r²SCAN ΔSCF predicts that an O atom (neighbours Ga at 1.82 Å (which has 5 O), Ga at 1.88 Å (5 O), Zn at 1.92 Å (4 O); 3.46 Å from the defect) at interstitial H (charge -1; as H on metal; nearest metals In at 1.9 Å, In at 2.3 Å, Ga at 3.2 Å, In at 3.2 Å and In at 3.3 Å) in InGaZnO₄ in a low-density amorphous state at 5.53 g/cm³ (remark: not checked against measurements; a learned potential made the glass; usually not the lowest form at this charge; without the cell's charged background, about 0.2 eV higher per unit of positive charge) has a core-level O 1s binding-energy shift (relative to its element's mean in the defect-free film) of 0.02 eV.
ωB97M-V//r²SCAN+rVV10 gives adsorbed TaF₅ on amorphous SiO₂ at an OH coverage of 4.1 groups per nm² (non-dissociative adsorption, θ = 0.69 nm⁻²) (remark: the same calculation in r2SCAN+rVV10 missed its lab check; one small patch, and a learned potential made the glass; counts from the monomer, though the vapour can be largely dimers; the surface is metastable, as it has a lower form) an adsorption energy (negative if bound) of -1.38 eV.